crystal, space group, system, method, remark, result
TiSn₂Se₆, P-31m, at the lattice parameters of TiSn₂S₆, r2SCAN+D3(BJ), -, density of states N(E) averaged over approximately EF ± 0.2 eV 0.170 states/eV per atom
MgLaPt₂P₂, P-3m1, -, GGA-PBEsol, -, volume 18.4 Å³/atom
YNbSe₄, C2/c, -, MACE-MPA-0 (machine-learned potential), -, enthalpy of formation -1.06 eV per atom
ordered K₀.₅Na₂.₅H₂F, Cm, -, RPA@r2SCAN, -, enthalpy of formation -1.18 eV per atom
CuC4N2H4Cl2, C2/m, at 6 GPa, vdW-DF2, without LO-TO splitting, highest Γ-point phonon frequency 3206 1/cm
MgHg₂Zn₃S₆, P3m1, P = 1.5 GPa, HSE06 hybrid DFT, -, volume change -2.183 %
Ti2CN4, P-3m1, -, r2SCAN meta-GGA, -, electron band mass 1.09 m0
VCr₂, Fd-3m, -, WC, -, minimum optical phonon frequency ω_min at the Γ point (imaginary modes negative) 207.6 1/cm